GaGe2AsTe6 [R3], temperature: 300; derived from AMSET without the carriers' screening of phonons (r2SCAN's bands fitted to HSE06's, with spin-orbit coupling), and from the phonons' Boltzmann equation (r2SCAN+rVV10); dimensionless figure of merit at 600 K, optimized over hole concentration, with the phonon thermal conductivity scaled from 300 K 0.89
ordered CdSe1.5S0.5 [Pc]; derived from AMSET without the carriers' screening of phonons (r2SCAN's bands fitted to HSE06's, with spin-orbit coupling), and from the phonons' Boltzmann equation (r2SCAN+rVV10); dimensionless figure of merit at 600 K, optimized over hole concentration, with the phonon thermal conductivity scaled from 300 K 0.83
CuAgP4 [P-1], temperature: 300; derived from AMSET without the carriers' screening of phonons (r2SCAN's bands fitted to HSE06's, with spin-orbit coupling), and from the phonons' Boltzmann equation (r2SCAN); dimensionless figure of merit at 600 K, optimized over hole concentration, with the phonon thermal conductivity scaled from 300 K 2.24
YSc2Au3Sb4 [I-42d], temperature: 300; derived from AMSET without the carriers' screening of phonons (r2SCAN's bands fitted to HSE06's, with spin-orbit coupling), and from the phonons' Boltzmann equation (r2SCAN+rVV10); dimensionless figure of merit at 600 K, optimized over hole concentration, with the phonon thermal conductivity scaled from 300 K 2.63
KPb4LaSe6 [I41/amd], temperature: 300; derived from AMSET without the carriers' screening of phonons (r2SCAN's bands fitted to HSE06's, with spin-orbit coupling), and from the phonons' Boltzmann equation (r2SCAN+rVV10); dimensionless figure of merit at 600 K, optimized over hole concentration, with the phonon thermal conductivity scaled from 300 K 0.64
CuTeSeI [P21/c], temperature: 300; derived from AMSET without the carriers' screening of phonons (r2SCAN's bands fitted to HSE06's, with spin-orbit coupling), and from the phonons' Boltzmann equation (r2SCAN+rVV10); dimensionless figure of merit at 600 K, optimized over hole concentration, with the phonon thermal conductivity scaled from 300 K 0.78
CsRh5S8 [C2/m], temperature: 300; derived from AMSET without the carriers' screening of phonons (r2SCAN's bands fitted to HSE06's, with spin-orbit coupling), and from the phonons' Boltzmann equation (r2SCAN); dimensionless figure of merit at 600 K, optimized over hole concentration, with the phonon thermal conductivity scaled from 300 K 0.6
Ba8Au4AsP3 [Pm-3m], temperature: 600, bands: hse06, carriers: holes, doping: 19; derived from AMSET without the carriers' screening of phonons (r2SCAN's bands fitted to HSE06's, with spin-orbit coupling), and from the phonons' Boltzmann equation (r2SCAN+rVV10); dimensionless figure of merit at 600 K, optimized over hole concentration, with the phonon thermal conductivity scaled from 300 K 1.81
CuSbTe2 [C2/m]; derived from AMSET without the carriers' screening of phonons (r2SCAN's bands fitted to HSE06's, with spin-orbit coupling), and from the phonons' Boltzmann equation (r2SCAN+rVV10); dimensionless figure of merit at 600 K, optimized over hole concentration, with the phonon thermal conductivity scaled from 300 K 1.37
HgAsP [C2221], temperature: 300; derived from AMSET without the carriers' screening of phonons (r2SCAN's bands fitted to HSE06's, with spin-orbit coupling), and from the phonons' Boltzmann equation (r2SCAN+rVV10); dimensionless figure of merit at 600 K, optimized over hole concentration, with the phonon thermal conductivity scaled from 300 K 0.71
LaY3Rh3PtSbTe3 [Amm2], temperature: 600, bands: hse06, carriers: holes, doping: 19; derived from AMSET without the carriers' screening of phonons (r2SCAN's bands fitted to HSE06's, with spin-orbit coupling), and from the phonons' Boltzmann equation (r2SCAN+rVV10); dimensionless figure of merit at 600 K, optimized over hole concentration, with the phonon thermal conductivity scaled from 300 K 1.17
Mg3Cd5Se16 [P1], temperature: 300; derived from AMSET without the carriers' screening of phonons (r2SCAN's bands fitted to HSE06's, with spin-orbit coupling), and from the phonons' Boltzmann equation (r2SCAN+rVV10); dimensionless figure of merit at 600 K, optimized over hole concentration, with the phonon thermal conductivity scaled from 300 K 0.8
CuAu3Ga2Al2Te8 [P-4], temperature: 600, bands: hse06, carriers: holes, doping: 19; derived from AMSET without the carriers' screening of phonons (r2SCAN's bands fitted to HSE06's, with spin-orbit coupling), and from the phonons' Boltzmann equation (r2SCAN); dimensionless figure of merit at 600 K, optimized over hole concentration, with the phonon thermal conductivity scaled from 300 K 2.42
MgGa2SiAs4 [I-42m]; derived from AMSET without the carriers' screening of phonons (r2SCAN's bands fitted to HSE06's, with spin-orbit coupling), and from the phonons' Boltzmann equation (r2SCAN); dimensionless figure of merit at 600 K, optimized over hole concentration, with the phonon thermal conductivity scaled from 300 K 0.15
Y4C3 [I-43d], temperature: 600, bands: hse06, carriers: holes, doping: 19; derived from AMSET without the carriers' screening of phonons (r2SCAN's bands fitted to HSE06's, with spin-orbit coupling), and from the phonons' Boltzmann equation (r2SCAN); dimensionless figure of merit at 600 K, optimized over hole concentration, with the phonon thermal conductivity scaled from 300 K 0.37
ordered Mg0.75Cd0.25Sb2 [C222], temperature: 300; derived from AMSET without the carriers' screening of phonons (r2SCAN's bands fitted to HSE06's, with spin-orbit coupling), and from the phonons' Boltzmann equation (r2SCAN+rVV10); dimensionless figure of merit at 600 K, optimized over hole concentration, with the phonon thermal conductivity scaled from 300 K 1.38
Ag2CuTaTe4 [P-42m], temperature: 600, bands: hse06, carriers: holes, doping: 19; derived from AMSET without the carriers' screening of phonons (r2SCAN's bands fitted to HSE06's, with spin-orbit coupling), and from the phonons' Boltzmann equation (r2SCAN); dimensionless figure of merit at 600 K, optimized over hole concentration, with the phonon thermal conductivity scaled from 300 K 0.78
Zn2AuInTe4 [I-4]; derived from AMSET without the carriers' screening of phonons (r2SCAN's bands fitted to HSE06's, with spin-orbit coupling), and from the phonons' Boltzmann equation (r2SCAN); dimensionless figure of merit at 600 K, optimized over hole concentration, with the phonon thermal conductivity scaled from 300 K 1.17
HfBr2 [P63/mmc], temperature: 300; derived from AMSET without the carriers' screening of phonons (r2SCAN's bands fitted to HSE06's, with spin-orbit coupling), and from the phonons' Boltzmann equation (r2SCAN+rVV10); dimensionless figure of merit at 600 K, optimized over hole concentration, with the phonon thermal conductivity scaled from 300 K 0.22
Ba2AuP [I41/amd]; derived from AMSET without the carriers' screening of phonons (r2SCAN's bands fitted to HSE06's, with spin-orbit coupling), and from the phonons' Boltzmann equation (r2SCAN+rVV10); dimensionless figure of merit at 600 K, optimized over hole concentration, with the phonon thermal conductivity scaled from 300 K 0.6
AuIn5Te8 [P-42m], temperature: 600, bands: hse06, carriers: holes, doping: 19; derived from AMSET without the carriers' screening of phonons (r2SCAN's bands fitted to HSE06's, with spin-orbit coupling), and from the phonons' Boltzmann equation (r2SCAN+rVV10); dimensionless figure of merit at 600 K, optimized over hole concentration, with the phonon thermal conductivity scaled from 300 K 0.69
BaAgP [P63/mmc], temperature: 300; derived from AMSET without the carriers' screening of phonons (r2SCAN's bands fitted to HSE06's, with spin-orbit coupling), and from the phonons' Boltzmann equation (r2SCAN+rVV10); dimensionless figure of merit at 600 K, optimized over hole concentration, with the phonon thermal conductivity scaled from 300 K 0.29
Ag2HgSiTe4 [I-4], temperature: 300; derived from AMSET without the carriers' screening of phonons (r2SCAN's bands fitted to HSE06's, with spin-orbit coupling), and from the phonons' Boltzmann equation (r2SCAN); dimensionless figure of merit at 600 K, optimized over hole concentration, with the phonon thermal conductivity scaled from 300 K 1.48
Ag2ZnSnS4 [I-42m]; derived from AMSET without the carriers' screening of phonons (r2SCAN's bands fitted to HSE06's, with spin-orbit coupling), and from the phonons' Boltzmann equation (r2SCAN); dimensionless figure of merit at 600 K, optimized over hole concentration, with the phonon thermal conductivity scaled from 300 K 0.67